DFT-r2SCAN run on amorphous InGaZnO4, O atom (bonded to 1 In and 2 Zn; to 1 In and 3 Zn without the defect; 3.34 Å from the defect) at interstitial H (charge -1; as a hydroxyl; nearest metals Zn at 2.3 Å, Ga at 2.4 Å, Zn at 2.6 Å, Ga at 2.7 Å and Zn at 2.7 Å) (remark: such values missed their lab check; a learned potential made the glass; the structure isn't a minimum in HSE06; it may ionize in a larger cell; metals trap two of the electrons, and in HSE06 such forms are almost never as stable as charge +1; includes a lasting rearrangement of the glass) finished: ¹⁷O quadrupolar coupling constant C_Q = 2.92 MHz, electric-field-gradient (EFG) asymmetry η = 0.58